scalar-relativistic r²SCAN predicts that an isolated pair of neutral H and Ge atoms (lowest electronic state found, the interaction energy over the bare nuclei's repulsion) (remark: not checked against measurements) has a screening function (0.05 Å apart) of 0.680, a screening function (0.07 Å apart) of 0.598, a screening function (0.1 Å apart) of 0.502, a screening function (0.125 Å apart) of 0.440, a screening function (0.15 Å apart) of 0.386 and a screening function (0.2 Å apart) of 0.297.